At the ωB97M-V/SMD//B3LYP-D4 level, aqueous W-O scission with OH⁻ as the etching species (WO2(OH)-OWO2OH cluster for WO3) (2 further explicit waters, etchant at 1 mol/L, hydrolysis) (remark: this method missed its lab check; includes the metal's uptake of water; the metal may hold too few waters; forms with a further bridge, which can be much lower, were left out) shows a Gibbs energy of the reactant complex relative to the separated reactants (25 °C) of -126.2 kJ/mol. At the r2SCAN-D4/SMD//B3LYP-D4 level, cleavage of the Si–C bond in Si(OH)3-CH3, a molecular model of low-k organosilicate glass, by the HF2⁻ ion in water (no further explicit waters, etchant at 1 mol/L, associative path) (remark: this method missed its lab check; with so few waters the separated reactants lie too high, so the etchant seems too reactive) shows a Gibbs energy of the reactant complex relative to the separated reactants (25 °C) of -12.0 kJ/mol, a Gibbs energy of the first transition state relative to the separated reactants (Si-F forms, 25 °C) of 51.7 kJ/mol, a Gibbs energy of the intermediate relative to the separated reactants (adduct, 25 °C) of 24.5 kJ/mol, a Gibbs energy of the second transition state relative to the separated reactants (Si-C breaks and H transfer, 25 °C) of 123.0 kJ/mol and a Gibbs energy of the product complex relative to the separated reactants (25 °C) of -116.3 kJ/mol. According to ωB97M-V/SMD//B3LYP-D4, the aqueous cleavage of the Si-H bond of SiH-H on an edge of a ten-atom cage cut from silicon and capped with H, as on a (100) face (a cluster model of silicon) by F⁻ with NH4⁺ (3 further explicit waters, etchant at 1 mol/L, its parts already together, direct path with no adduct) (remark: this method missed its lab check) has a Gibbs energy of the reactant complex relative to the separated reactants (25 °C) of 27.8 kJ/mol, a Gibbs energy of the transition state relative to the separated reactants (Si-F forms, Si-H breaks and H transfer, 25 °C) of 96.0 kJ/mol and a Gibbs energy of the product complex relative to the separated reactants (25 °C) of -17.5 kJ/mol. According to ωB97M-V/SMD//B3LYP-D4, the oxidation of the Si-Ge bond in the SiGe cluster model Si(OH)3-Ge(SiH3)3 by aqueous peracetic acid (3 further explicit waters, etchant at 1 mol/L, multistep oxidation) (remark: this method missed its lab check) has a Gibbs energy of the reactant complex relative to the separated reactants (25 °C) of 13.3 kJ/mol, a Gibbs energy of the first transition state relative to the separated reactants (Si-O forms and H transfer, 25 °C) of 71.0 kJ/mol, a Gibbs energy of the intermediate relative to the separated reactants (adduct, 25 °C) of 61.9 kJ/mol, a Gibbs energy of the second transition state relative to the separated reactants (Ge-O forms, Si-Ge breaks and O-O breaks, 25 °C) of 74.1 kJ/mol and a Gibbs energy of the product complex relative to the separated reactants (25 °C) of -441.5 kJ/mol. At the PBE0-D3(BJ)/SMD//B3LYP-D4 level, the aqueous cleavage of the Ge-Ge bond of Ge(GeH3)3-GeH3 (a cluster model of germanium) by OH⁻ with N(CH3)4⁺ (3 further explicit waters, etchant at 1 mol/L, its parts already together, direct path with no adduct) (remark: this method missed its lab check) shows a Gibbs energy of the reactant complex relative to the separated reactants (25 °C) of 19.4 kJ/mol, a Gibbs energy of the intermediate relative to the separated reactants (with the bond broken and a new group on the center, 25 °C) of 89.3 kJ/mol, a Gibbs energy of the second transition state relative to the separated reactants (H transfer, 25 °C) of 106.8 kJ/mol and a Gibbs energy of the product complex relative to the separated reactants (25 °C) of 50.9 kJ/mol. At the LC-ωPBE-D3(BJ)/SMD//B3LYP-D4 level, aqueous Ta-O scission with OH⁻ as the etching species (TaO(OH)2-OTaO(OH)2 cluster for Ta2O5) (6 further explicit waters, etchant at 1 mol/L, hydrolysis) (remark: this method missed its lab check; includes the metal's uptake of water; the metal may hold too few waters; forms with a further bridge, which can be much lower, were left out) shows a Gibbs energy of the reactant complex relative to the separated reactants (25 °C) of -158.1 kJ/mol, a Gibbs energy of the transition state relative to the separated reactants (Ta-O breaks, 25 °C) of -98.3 kJ/mol and a Gibbs energy of the product complex relative to the separated reactants (25 °C) of -122.5 kJ/mol. According to LC-ωPBE-D3(BJ)/SMD//B3LYP-D4, the aqueous cleavage of the Si-Sb bond of SiH2(OH)-SbH2 (a cluster model of antimony-doped silicon) by OH⁻ with N(CH3)4⁺ (3 further explicit waters, etchant at 1 mol/L, its parts already together, direct path with no adduct) (remark: this method missed its lab check) has a Gibbs energy of the reactant complex relative to the separated reactants (25 °C) of -16.5 kJ/mol, a Gibbs energy of the first transition state relative to the separated reactants (Si-O forms, Si-Sb breaks and 2 H transfers, 25 °C) of 40.4 kJ/mol, a Gibbs energy of the intermediate relative to the separated reactants (with the bond broken and a new group on the center, 25 °C) of -45.7 kJ/mol, a Gibbs energy of the second transition state relative to the separated reactants (H transfer, 25 °C) of -23.1 kJ/mol and a Gibbs energy of the product complex relative to the separated reactants (25 °C) of -77.3 kJ/mol. At the LC-ωPBE-D3(BJ)/SMD//B3LYP-D4 level, the aqueous cleavage of the Al-N bond of Al(OH)2(H2O)-NHAl(OH)2(H2O) (a cluster model of AlN) by H2SO4 (3 further explicit waters, etchant at 1 mol/L, its parts already together, a path on which the metal first binds the new group) (remark: this method missed its lab check; includes the metal's uptake of water; the metal may hold too few waters; forms with a further bridge, which can be much lower, were left out) shows a Gibbs energy of the reactant complex relative to the separated reactants (25 °C) of -77.8 kJ/mol, a Gibbs energy of the first transition state relative to the separated reactants (Al-O forms, 25 °C) of -35.8 kJ/mol, a Gibbs energy of the second transition state relative to the separated reactants (Al-N breaks and H transfer, 25 °C) of -19.7 kJ/mol and a Gibbs energy of the product complex relative to the separated reactants (25 °C) of -125.5 kJ/mol. At the r2SCAN-D4/SMD//B3LYP-D4 level, the Si-N bond-breaking reaction in wet etching of silicon nitride by aqueous H3PO4 plus H3O⁺ (cluster model SiH(OH)2-NHSiH3) (3 further explicit waters, etchant at 1 mol/L, its parts already together, associative path) (remark: this method missed its lab check) shows a Gibbs energy of the reactant complex relative to the separated reactants (25 °C) of 17.8 kJ/mol, a Gibbs energy of the first transition state relative to the separated reactants (Si-O forms and H transfer, 25 °C) of 16.9 kJ/mol, a Gibbs energy of the intermediate relative to the separated reactants (adduct, 25 °C) of 0.0 kJ/mol, a Gibbs energy of the second transition state relative to the separated reactants (Si-N breaks, 25 °C) of 9.2 kJ/mol and a Gibbs energy of the product complex relative to the separated reactants (25 °C) of -50.3 kJ/mol. According to ωB97M-V/C-PCM//B3LYP-D4, Si–Si bond cleavage by aqueous NH2O⁻ at the (100)-like SiH2-Si edge site of the H-terminated Si10 cage cluster (3 further explicit waters, etchant at 1 mol/L, associative path) (remark: this method missed its lab check) has a Gibbs energy of the reactant complex relative to the separated reactants (25 °C) of 25.1 kJ/mol, a Gibbs energy of the first transition state relative to the separated reactants (Si-O forms, 25 °C) of 24.0 kJ/mol, a Gibbs energy of the first intermediate relative to the separated reactants (adduct, 25 °C) of -3.8 kJ/mol, a Gibbs energy of the second transition state relative to the separated reactants (Si-Si breaks, 25 °C) of 29.8 kJ/mol, a Gibbs energy of the second intermediate relative to the separated reactants (with the bond broken and a new group on the center, 25 °C) of -1.6 kJ/mol and a Gibbs energy of the third intermediate relative to the separated reactants (with the bond broken and a new group on the center, 25 °C) of 30.0 kJ/mol. According to r2SCAN-D4/SMD//B3LYP-D4, the reaction of the F⁻ anion with Zr(OH)2F–OZr(OH)3 (model compound for ZrO2) that cleaves the Zr–O linkage in water (3 further explicit waters, etchant at 1 mol/L, a path on which the metal first binds the new group) (remark: this method missed its lab check; includes the metal's uptake of water; the metal may hold too few waters; forms with a further bridge, which can be much lower, were left out) has a Gibbs energy of the reactant complex relative to the separated reactants (25 °C) of -51.9 kJ/mol and a Gibbs energy of the first transition state relative to the separated reactants (Zr-F forms, 25 °C) of -44.8 kJ/mol. At the r2SCAN-D4/SMD//B3LYP-D4 level, the aqueous cleavage of the Si-O bond of Si(OH)F2-OH by two HF (3 further explicit waters, etchant at 1 mol/L, its parts already together, associative path) (remark: this method missed its lab check) shows a Gibbs energy of the reactant complex relative to the separated reactants (25 °C) of 11.1 kJ/mol, a Gibbs energy of the first transition state relative to the separated reactants (Si-F forms and 2 H transfers, 25 °C) of 30.6 kJ/mol, a Gibbs energy of the first intermediate relative to the separated reactants (adduct, 25 °C) of 2.6 kJ/mol, a Gibbs energy of the second intermediate relative to the separated reactants (adduct, 25 °C) of 6.2 kJ/mol, a Gibbs energy of the third transition state relative to the separated reactants (Si-O breaks, 25 °C) of 32.3 kJ/mol and a Gibbs energy of the product complex relative to the separated reactants (25 °C) of -19.1 kJ/mol. According to PBE0-D3(BJ)/SMD//B3LYP-D4, the aqueous cleavage of the Sn-O bond of Sn(OH)3-OIn(OH)2(H2O) (a cluster model of an oxide of In, Ga, Zn or Sn, such as IGZO or ITO) by HF (3 further explicit waters, etchant at 1 mol/L, a path on which the metal first binds the new group) (remark: this method missed its lab check; includes the metal's uptake of water; the metal may hold too few waters; forms with a further bridge, which can be much lower, were left out) has a Gibbs energy of the reactant complex relative to the separated reactants (25 °C) of -85.3 kJ/mol, a Gibbs energy of the first transition state relative to the separated reactants (Sn-F forms, 25 °C) of -47.5 kJ/mol and a Gibbs energy of the product complex relative to the separated reactants (25 °C) of -81.5 kJ/mol. At the PBE0-D3(BJ)/SMD//B3LYP-D4 level, the aqueous-phase scission of the Si-O linkage by HF in the Si(CH3)(OH)2-OSiH3 cluster representing a low-κ SiCOH dielectric (6 further explicit waters, etchant at 1 mol/L, associative path) (remark: this method missed its lab check) shows a Gibbs energy of the reactant complex relative to the separated reactants (25 °C) of 13.9 kJ/mol, a Gibbs energy of the first transition state relative to the separated reactants (Si-F forms, 25 °C) of 62.3 kJ/mol, a Gibbs energy of the intermediate relative to the separated reactants (adduct, 25 °C) of 51.3 kJ/mol, a Gibbs energy of the second transition state relative to the separated reactants (Si-O breaks and H transfer, 25 °C) of 58.3 kJ/mol and a Gibbs energy of the product complex relative to the separated reactants (25 °C) of 10.4 kJ/mol. According to DLPNO-CCSD(T)/CBS//B3LYP-D4 plus ωB97M-V/SMD solvation, the Al-O bond-breaking reaction in wet etching of Al silicate by aqueous HF (cluster model Al(OH)2(H2O)-OSi(OH)3) (3 further explicit waters, etchant at 1 mol/L, a path on which the metal first binds the new group) (remark: this method missed its lab check; includes the metal's uptake of water; the metal may hold too few waters; forms with a further bridge, which can be much lower, were left out) has a Gibbs energy of the reactant complex relative to the separated reactants (25 °C) of -8.4 kJ/mol and a Gibbs energy of the second transition state relative to the separated reactants (H transfer, 25 °C) of -17.3 kJ/mol. At the LC-ωPBE-D3(BJ)/SMD//B3LYP-D4 level, the aqueous cleavage of the Si-N bond of Si(NH2)2(OH)-NHSiH3 (a cluster model of silicon nitride) by F⁻ (2 further explicit waters, etchant at 1 mol/L, associative path) (remark: this method missed its lab check) shows a Gibbs energy of the reactant complex relative to the separated reactants (25 °C) of 15.9 kJ/mol, a Gibbs energy of the first transition state relative to the separated reactants (Si-F forms, 25 °C) of 56.6 kJ/mol, a Gibbs energy of the first intermediate relative to the separated reactants (adduct, 25 °C) of 29.8 kJ/mol, a Gibbs energy of the second transition state relative to the separated reactants (H transfer, 25 °C) of 64.9 kJ/mol, a Gibbs energy of the second intermediate relative to the separated reactants (adduct, 25 °C) of 67.6 kJ/mol and a Gibbs energy of the product complex relative to the separated reactants (25 °C) of 11.2 kJ/mol.